Calculated properties

Formula & Space group & Case & Theory & Remark & Ru-rich equilibrium activation enthalpy of diffusion via V_Al, with its most stable site as the zero of energy [eV] & Activation energy for Al-vacancy-mediated diffusion at equilibrium under Al-rich conditions, referenced to the most stable site [eV] \\
\hline
RuAl & Pm-3m & Pd solute, Δμ$_i$ ≤ 0 and vacancy E$_f$ ≥ 0 as the only bounds on the rich limits, no limits from other compounds & DFT (r2SCAN) & this method missed its lab check; this route is in doubt & 7.13 & 11.40 \\